## the reaction CH3C(CH)CH3* → CH3C(CH)CH2* + H* on Cu(111)
harmonic transition-state theory on rev-vdW-DF2 results
remark: this method missed its lab check on barriers
base-10 logarithm of the forward reaction rate constant in s⁻¹ at 200 °C: 2.4
base-10 logarithm of the forward reaction rate constant in s⁻¹ at 300 °C: 4.1
base-10 logarithm of the forward reaction rate constant in s⁻¹ at 400 °C: 5.4
log10 of the backward rate constant in site⁻¹ s⁻¹ at 300 °C and unit coverages: 7.1

## Al2Pt in Fm-3m, nitrogen interstitial migration
r²SCAN results
remark: not checked against measurements; a lower, broken-up form of the interstitial isn't counted
activation barrier for 3D migration neglecting zero-point vibrational energy: 0.53 eV
E_m (3D diffusion, with ZPE): 0.51 eV

## 4H-SiC, vacant silicon site next to hydrogen in an interstitial position, 4H polytype, charge -1, spin 1, on the hexagonal site of Si, about C3v symmetry, nucleus: Si with 4 C at 1.83 to 1.91 Å, 1.83 Å from the atom with the most spin, mean of 6 alike
PBEsol on HSE06 geometries results
remark: the isotropic part lacks core polarization
A_iso(²⁹Si): 8.18 MHz
²⁹Si anisotropic hyperfine parameter b (with A∥ = a + 2b): -0.43 MHz

## surface reaction SiClF3* → SiF3* + Cl* on the Si-terminated MnP-type RhSi(011) surface (axes b < a < c)
optB88-vdW//rev-vdW-DF2 results
remark: not checked against measurements
ΔE_rxn (species adsorbed separately): -1.19 eV

## theta-TaN in P-6m2, silicon at the tantalum position next to a vacant tantalum site, at the energy minimum of the migration path
RPBE results
remark: not checked against measurements
algebraically smallest eigenvalue of P_ij, the elastic dipole tensor (positive if the crystal expands): -12.4 eV
intermediate eigenvalue of the elastic dipole tensor (positive for lattice expansion): -7.9 eV
largest principal value of the elastic dipole tensor (positive for lattice expansion): -7.9 eV

## conversion of one Mo(CH2CHCH2)4(g) with 6 O2(g) to Mo(s), releasing 12 CO(g) and 10 H2(g)
r²SCAN+rVV10//rev-vdW-DF2 results
remark: this method missed its lab check, putting depositions too far uphill
ΔE_rxn (electronic): -7.80 eV
ΔG_rxn (200 °C, each gas at 1 bar): -20.54 eV
ΔG_rxn (300 °C, each gas at 1 bar): -22.70 eV
ΔG_rxn (400 °C, each gas at 1 bar): -24.87 eV

## Os in P63/mmc, tin on an osmium site at an I2-type (0001) stacking fault
r²SCAN results
Bader charge on Sn at the site closest to the fault plane: 0.80 e
nearest-neighbour distance of Sn at the site closest to the fault plane: 2.789 angstrom
tin Bader net charge away from the fault (bulk-like site): 0.88 e
nearest-neighbor distance of Sn far from the fault: 2.746 angstrom
ΔV_rel at a site remote from the fault plane: 5.2 Å^3

## In2O3 (amorphous), In atom (neighbours O at 2.15, 2.18, 2.19 and 2.42 Å; H at 1.80 Å; nearest metal In at 3.19 Å; 1.8 Å from the defect) at an O vacancy holding two H (charge +2; as one H on metal and a hydroxyl; the missing O was bonded to 4 In; nearest metals In at 2.0 Å, In at 2.3 Å, In at 2.4 Å, In at 3.0 Å and In at 3.7 Å)
r²SCAN results
remark: not checked against measurements; a learned potential made the glass; without the cell's charged background, about 0.2 eV higher per unit of positive charge; with the core hole its sign may differ
initial-state In 1s core-level shift (CLS) from the mean In binding energy in the defect-free film: 0.52 eV
In 1s binding energy shift in the initial-state approximation, relative to the same atom without the defect: 0.20 eV

## amorphous In-Ga-Zn oxide (In:Ga:Zn = 1:3:6), Zn atom (with a share of the trapped electrons; neighbours O at 1.99, 2.00 and 2.00 Å; nearest metal In at 2.59 Å; 4.65 Å from the defect) at interstitial H (charge -1; as a hydroxyl; nearest metals Zn at 2.4 Å, Zn at 2.7 Å, In at 2.7 Å, In at 2.7 Å and In at 2.8 Å)
LAK on r²SCAN geometries results
remark: such values missed their lab check; a learned potential made the glass; metals trap two of the electrons, and in HSE06 such forms are almost never as stable as charge +1; includes a lasting rearrangement of the glass
QCC C_Q for Zn-67: 20.0 MHz
asymmetry parameter of the nuclear quadrupole interaction: 0.51

## SiO2 (amorphous, 4.1 surface OH per nm²), Ta atom (in a molecule with no bond to the surface; bonded to 5 N) of intact adsorbed Ta(NMe2)5, coverage = 0.69/nm2
r²SCAN+rVV10 results
remark: one small patch, and a learned potential made the glass; the surface is metastable, as it has a lower form; at best metastable, as a reacted form is lower
minimum bond distance r_min(Ta–N): 2.01 angstrom
longest Ta-N bond distance: 2.06 angstrom
height along the surface normal, measured from the adsorbate-free slab's topmost heavy atom: 1.6 angstrom

## InN in P63mc, threading screw (c-type) dislocation, Burgers vector [0001], line along [0001], lowest core structure found, dipole array with cores 20 Å apart
LAK on r²SCAN geometries results
remark: the same calculation in HSE06 missed its lab check; the cell has little or no gap, so it may not be converged
highest occupied level relative to the bulk VBM (bulk band gap 0.23 eV): 0.94 eV
lowest unoccupied state above the bulk valence band maximum, for a bulk band gap of 0.23 eV: 1.06 eV

## cyclo[C(CHCH2)CHCHCHCH]* + * → cyclo[C(CHCH)CHCHCHCH]* + H* over Rh(211)
harmonic transition-state theory on r²SCAN+rVV10//rev-vdW-DF2 results
remark: the same calculation in rev-vdW-DF2 missed its lab check on barriers; the slab's lower magnetic state isn't used
base-10 logarithm of the forward reaction rate constant in s⁻¹ at 200 °C: 6.3
base-10 logarithm of the forward reaction rate constant in s⁻¹ at 300 °C: 7.5
base-10 logarithm of the forward reaction rate constant in s⁻¹ at 400 °C: 8.3
log10 of the backward rate constant in site⁻¹ s⁻¹ at 300 °C and unit coverages: 7.9

## cubic BAs in F-43m, hydrogen in an interstitial position next to hydrogen in an interstitial position, ground-state configuration in each charge state
r²SCAN results
remark: not checked against measurements
relaxation volume in charge state 0: 11.7 Å^3
strain derivative of the formation energy in charge state 0 under tensile biaxial strain in the (001) plane: -158 meV/%
strain sensitivity of the defect formation energy under [110] uniaxial tensile stress, signed minimum over orientations (q = 0): -112 meV/%
dE_f/dε for uniaxial stress ∥ [110] (ε > 0 in tension, q = 0, max. over orientations): -43 meV/%

## bare (0001)-oriented ruthenium surface, W atom (bonded to 5 Cl, and to 3 Ru of the surface) of intact adsorbed WCl5, coverage = 0.99/nm2
r²SCAN ΔSCF on r²SCAN+rVV10 geometries results
remark: its lab check passed, but had no case like this; its calibration, in a metal, may not carry over; at best metastable, as a reacted form is lower; about the mean of a spin-split line; less sure for a transition metal in a compound
W 4f7/2 XPS peak position on a Fermi-referenced binding-energy scale calibrated with one measured line: 32.11 eV

## low-density amorphous InGaZnO4 (5.53 g/cm³), O atom (bonded to 1 In, 2 Ga and 1 Zn; 3.84 Å from the defect) at interstitial H (charge +1; as a hydroxyl; nearest metals In at 2.7 Å, In at 2.7 Å, Ga at 2.9 Å, In at 3.6 Å and Ga at 4.0 Å)
LAK on r²SCAN geometries results
remark: such values missed their lab check; a learned potential made the glass
¹⁷O quadrupolar coupling constant C_Q: -2.75 MHz

## B3-type Zn0.67Mg0.33O:Ti with cation-site occupancies of 2.08% Ti and 2.08% compensating vacancies, cell and ions relaxed to zero stress, single Zn30Mg16TiO48 SQS cell
r²SCAN+rVV10 results
average Bader charge of Zn: 1.27 e
average Bader charge of Mg: 1.73 e
average Bader charge of Ti: 2.21 e
average Bader charge of O: -1.42 e